{"formula": "BaZnF4", "sg": "Cmc21", "case": "S on F's site, site 4a at 0 0.08 0.55, in the growth that favours it most", "xc": "r2SCAN with HSE06 band edges", "remark": "further charges may be stable", "formation energy E_f of the defect with charge +2 for a Fermi level at the top of the valence band [eV]": -1.75}
{"formula": "SrLaMgTaO6", "sg": "Pc, monoclinic", "case": "thulium dopant on a lanthanum site (Tm_La), at the chemical potential limit most favorable to the defect", "xc": "r2SCAN with HSE06 band edges", "remark": "further charges may be stable", "formation energy E_f of the defect with charge 0 for a Fermi level at the top of the valence band [eV]": 0.64}
{"formula": "beta-V2O5", "sg": "P21/m", "case": "Nb on V's site, site 2e at 0.2 0.25 0.4, in equilibrium with the phases into which the crystal would decompose", "xc": "r2SCAN+rVV10 with HSE06 band edges", "formation energy E_f of the defect with charge 0 for a Fermi level at the top of the valence band [eV]": 0.60}
{"formula": "Ag4SiO4", "sg": "P42/n", "case": "interstitial Ag, in equilibrium with the phases into which the crystal would decompose", "xc": "r2SCAN with HSE06 band edges", "formation energy E_f of the defect with charge +1 for a Fermi level at the top of the valence band [eV]": 0.59}
{"formula": "BiCuOSe", "sg": "P4/nmm", "case": "F on O's site, in the growth that favours it most", "xc": "r2SCAN with HSE06 band edges", "formation energy E_f of the defect with charge +1 for a Fermi level at the top of the valence band [eV]": 0.19}
{"formula": "α-alumina", "sg": "R-3c, rhombohedral", "case": "rhenium dopant on an aluminum site (Re_Al), at the chemical potential limit most favorable to the defect", "xc": "r2SCAN with HSE06 band edges", "formation energy E_f of the defect with charge -2 for a Fermi level at the top of the valence band [eV]": 16.98}
{"formula": "LiNbO3-type magnesium titanate", "case": "titanium-on-magnesium antisite (Ti_Mg), at the chemical potential limit most favorable to the defect", "xc": "r2SCAN with HSE06 band edges", "remark": "further charges may be stable", "formation energy E_f of the defect with charge 0 for a Fermi level at the top of the valence band [eV]": 0.44}
{"formula": "Hf2ON2", "sg": "P1", "case": "C on O's site, site 1a at 0.22 0.74 0.21, in the growth that favours it most", "xc": "r2SCAN with HSE06 band edges", "remark": "further charges may be stable", "formation energy E_f of the defect with charge +3 for a Fermi level at the top of the valence band [eV]": -0.58, "formation energy E_f of the defect with charge +1 for a Fermi level at the top of the valence band [eV]": 2.27}
{"formula": "post-perovskite magnesium metagermanate", "sg": "Cmcm, orthorhombic", "case": "native germanium interstitial (Ge_i), at the chemical potential limit most favorable to the defect", "xc": "r2SCAN with HSE06 band edges", "formation energy E_f of the defect with charge +4 for a Fermi level at the top of the valence band [eV]": -5.26, "formation energy E_f of the defect with charge +3 for a Fermi level at the top of the valence band [eV]": -2.51, "formation energy E_f of the defect with charge +2 for a Fermi level at the top of the valence band [eV]": -0.40}
{"formula": "baghdadite (Ca3ZrSi2O9)", "case": "calcium-on-zirconium antisite (Ca_Zr), at the chemical potential limit most favorable to the defect", "xc": "r2SCAN with HSE06 band edges", "formation energy E_f of the defect with charge +1 for a Fermi level at the top of the valence band [eV]": 2.15}
{"formula": "AgAuO2", "sg": "P21/c", "case": "Cd on Ag's site, in equilibrium with the phases into which the crystal would decompose", "xc": "r2SCAN with HSE06 band edges", "remark": "further charges may be stable", "formation energy E_f of the defect with charge +1 for a Fermi level at the top of the valence band [eV]": 0.12}
{"formula": "LuBiO3", "sg": "Pnma, orthorhombic", "case": "lead dopant on a bismuth site (Pb_Bi), at the chemical potential limit most favorable to the defect", "xc": "r2SCAN with HSE06 band edges", "formation energy E_f of the defect with charge +1 for a Fermi level at the top of the valence band [eV]": -0.07}
{"formula": "In2Ti2O7", "sg": "C2/m, monoclinic", "case": "niobium dopant on a titanium site (Nb_Ti), at the chemical potential limit most favorable to the defect", "xc": "r2SCAN with HSE06 band edges", "remark": "further charges may be stable", "formation energy E_f of the defect with charge +1 for a Fermi level at the top of the valence band [eV]": -3.15, "formation energy E_f of the defect with charge 0 for a Fermi level at the top of the valence band [eV]": 0.98}
{"formula": "ZrOTe", "sg": "P4/nmm, tetragonal", "case": "native tellurium interstitial (Te_i), at the chemical potential limit most favorable to the defect", "xc": "r2SCAN+rVV10 with HSE06 band edges", "formation energy E_f of the defect with charge +2 for a Fermi level at the top of the valence band [eV]": -0.06}
{"formula": "rock-salt barium oxide", "sg": "Fm-3m, cubic", "case": "sodium dopant on a barium site (Na_Ba), at the chemical potential limit most favorable to the defect", "xc": "r2SCAN with HSE06 band edges", "formation energy E_f of the defect with charge +1 for a Fermi level at the top of the valence band [eV]": 1.06, "formation energy E_f of the defect with charge 0 for a Fermi level at the top of the valence band [eV]": 1.20, "formation energy E_f of the defect with charge -1 for a Fermi level at the top of the valence band [eV]": 1.55}
{"formula": "Mg6ZrO8", "sg": "Fm-3m, cubic", "case": "aluminum dopant on a zirconium site (Al_Zr), at the chemical potential limit most favorable to the defect", "xc": "r2SCAN with HSE06 band edges", "remark": "further charges may be stable; The perfect crystal gains by a distortion that a defect or a carrier set off in another calculation, so it is probably unstable at 0 K, and these numbers are for the undistorted form; Its formation energy is below zero at every Fermi level, so either the crystal takes up this defect in bulk, or a competing phase that would limit it isn't listed", "formation energy E_f of the defect with charge 0 for a Fermi level at the top of the valence band [eV]": -0.28}
{"formula": "orthorhombic-I ZrO2", "sg": "Pbca", "case": "Ta on Zr's site, in the growth that favours it most", "xc": "r2SCAN with HSE06 band edges", "formation energy E_f of the defect with charge 0 for a Fermi level at the top of the valence band [eV]": 0.56}
{"formula": "MgCdO2", "sg": "Cm", "case": "Cd on Mg's site, site 2a at 0.26 0 0.76, in the growth that favours it most", "xc": "r2SCAN with HSE06 band edges", "formation energy E_f of the defect with charge 0 for a Fermi level at the top of the valence band [eV]": -0.02}
{"formula": "RbGaCr2O8", "sg": "C2/m, monoclinic", "case": "chromium-on-gallium antisite (Cr_Ga), chemical potential limit: equilibrium with host decomposition phases", "xc": "r2SCAN with HSE06 band edges", "remark": "further charges may be stable", "formation energy E_f of the defect with charge 0 for a Fermi level at the top of the valence band [eV]": 0.03}
{"formula": "InVO4", "sg": "Cmcm", "case": "O vacancy, site 8f at 0 0.25 0.05, in the growth that favours it most", "xc": "r2SCAN with HSE06 band edges", "formation energy E_f of the defect with charge +2 for a Fermi level at the top of the valence band [eV]": -3.20}
{"formula": "sulvanite-type Cu3VTe4", "sg": "P-43m", "case": "Mg on Cu's site, in the growth that favours it most", "xc": "r2SCAN+rVV10 with HSE06 band edges", "remark": "further charges may be stable", "formation energy E_f of the defect with charge -1 for a Fermi level at the top of the valence band [eV]": 1.88}
{"formula": "SrSc2F8", "sg": "C2/m, monoclinic", "case": "hafnium dopant on a scandium site (Hf_Sc), at the chemical potential limit most favorable to the defect", "xc": "r2SCAN with HSE06 band edges", "remark": "further charges may be stable", "formation energy E_f of the defect with charge +1 for a Fermi level at the top of the valence band [eV]": -6.48, "formation energy E_f of the defect with charge 0 for a Fermi level at the top of the valence band [eV]": 0.05}
{"formula": "rubidium molybdenyl iodate (RbMoO3(IO3))", "sg": "Pna2_1, orthorhombic", "case": "native oxygen interstitial (O_i), chemical potential limit: equilibrium with host decomposition phases", "xc": "r2SCAN with HSE06 band edges", "formation energy E_f of the defect with charge +1 for a Fermi level at the top of the valence band [eV]": -0.22}
{"formula": "Ba2CaPd3O6", "sg": "Fmmm, orthorhombic", "case": "barium-on-calcium antisite (Ba_Ca), at the chemical potential limit most favorable to the defect", "xc": "r2SCAN with HSE06 band edges", "remark": "further charges may be stable", "formation energy E_f of the defect with charge 0 for a Fermi level at the top of the valence band [eV]": 0.61}
{"formula": "Zn4BeS5", "sg": "I-4m2, tetragonal", "case": "native zinc interstitial (Zn_i), at the chemical potential limit most favorable to the defect", "xc": "r2SCAN with HSE06 band edges", "remark": "further charges may be stable", "formation energy E_f of the defect with charge +2 for a Fermi level at the top of the valence band [eV]": -1.68, "formation energy E_f of the defect with charge +1 for a Fermi level at the top of the valence band [eV]": 1.33, "formation energy E_f of the defect with charge 0 for a Fermi level at the top of the valence band [eV]": 3.85}
{"formula": "barium hydroxybromide (Ba(OH)Br)", "sg": "Pnma, orthorhombic", "case": "bromine-on-oxygen antisite (Br_O), at the chemical potential limit most favorable to the defect", "xc": "r2SCAN with HSE06 band edges", "formation energy E_f of the defect with charge +1 for a Fermi level at the top of the valence band [eV]": -1.78}
{"formula": "kawazulite (Bi2Te2Se)", "case": "fluorine dopant on a tellurium site (F_Te), at the chemical potential limit most favorable to the defect", "xc": "r2SCAN+rVV10 with HSE06 band edges", "remark": "further charges may be stable", "formation energy E_f of the defect with charge -1 for a Fermi level at the top of the valence band [eV]": 2.18}
{"formula": "Sn2TeSe6", "sg": "C2/m", "case": "N on Se's site, site 4i at 0.17 0 0.09, in the growth that favours it most", "xc": "r2SCAN+rVV10 with HSE06 band edges", "formation energy E_f of the defect with charge 0 for a Fermi level at the top of the valence band [eV]": 3.60}
{"formula": "ordered Sc0.5Al0.5N", "sg": "Pmc2_1, orthorhombic", "case": "iron dopant on a scandium site (Fe_Sc), at the chemical potential limit most favorable to the defect", "xc": "r2SCAN with HSE06 band edges", "formation energy E_f of the defect with charge +3 for a Fermi level at the top of the valence band [eV]": -1.03}
{"formula": "SrTiN2", "sg": "P4/nmm", "case": "Cr on Ti's site, in the growth that favours it most", "xc": "r2SCAN with HSE06 band edges", "remark": "further charges may be stable", "formation energy E_f of the defect with charge 0 for a Fermi level at the top of the valence band [eV]": 0.85}
{"formula": "Nb2S9", "sg": "P-1, triclinic", "case": "arsenic dopant on a sulfur site (As_S), Wyckoff position 2i (0.01, 0.58, 0.79), at the chemical potential limit that most favours the defect", "xc": "r2SCAN+rVV10 with HSE06 band edges", "remark": "further charges may be stable", "formation energy E_f of the defect with charge +1 for a Fermi level at the top of the valence band [eV]": 0.97}
{"formula": "Sr3GeO5", "sg": "P4/ncc, tetragonal", "case": "native strontium interstitial (Sr_i), at the chemical potential limit most favorable to the defect", "xc": "r2SCAN with HSE06 band edges", "remark": "further charges may be stable", "formation energy E_f of the defect with charge +2 for a Fermi level at the top of the valence band [eV]": -0.79}